Mg4Cd3O7 (R-3m) | DFT-r2SCAN | harmonic mean of the directional hole effective masses 1.217 mₑ
La2S2Te (I4/mmm), at 2 GPa | DFT-PBEsol | harmonic mean of the directional hole effective masses 0.327 mₑ
germanium carbide (R-3m), external pressure of 6 GPa | GLLB-SC | harmonic mean of the directional hole effective masses 0.822 mₑ
ordered HfSn0.5Ge0.5O4 (Cmmm), (001) in-plane biaxial strain of +1%, no out-of-plane cell relaxation | DFT-PBE | harmonic mean of the directional hole effective masses 1.826 mₑ